Simulation summary

*CH3CH(CH3)OH → *CH3CH(CH3)O + *H on CO*-precovered Ir(111), 7.8 CO* nm⁻², surface cell area 1.03 nm² by optB88-vdW//rev-vdW-DF2 (remark: the same calculation in rev-vdW-DF2 missed its lab check on clean surfaces' barriers; the layer rearranges into a higher form than its reference, and a lower one may exist) => activation barrier from the adsorbed reactant 0.81 eV, energy of the transition state less that on the clean surface, both relative to the gas 0.35 eV
the reaction AlI2* → AlI* + I* on Al-terminated NiAl(100) by optB88-vdW//rev-vdW-DF2 (remark: the same calculation in rev-vdW-DF2 missed its lab check; an adsorbate has partly split) => activation barrier from the adsorbed reactant 0.13 eV
cleavage of hydrogen from surface-bound CHC, with C2 and H both staying adsorbed, on Ni2Al3(10-11) terminated by aluminum by rev-vdW-DF2 (remark: this method missed its lab check) => activation barrier from the adsorbed reactant 1.04 eV
cyclo[C(CHCHO)CHCHCHCH]* → cyclo[C(CHCO)CHCHCHCH]* + H* on Rh(100) by optB88-vdW//rev-vdW-DF2 (remark: the same calculation in rev-vdW-DF2 missed its lab check) => activation barrier from the adsorbed reactant 0.61 eV, energy of the transition state relative to the gas-phase reactant -4.09 eV